Computed values

Na5Ni2(CO3)2(PO4)2 [Pm] by r2SCAN+U -> cell volume per atom 12 A^3/atom
triclinic HgAlCl4 [#2] by hybrid DFT (HSE06) -> computed minimum vertical gap between the valence and conduction bands 3.95 eV, computed band gap with SOC 3.84 eV, computed min. direct gap (incl. SOC) 3.95 eV